AgZn2InTe4 [I-42m] by HSE06 with spin-orbit coupling where it matters, averaged at 300 K, over all directions → HSE06 mean hole effective mass m_h* 0.44 m_0